1. FeCoPd [Pnma]: PBEsol K0 199 GPa
2. Nb (niobium) [No. 229]: PBEsol K0 181 GPa [experiment: bulk modulus = 170.2 GPa (bcc)]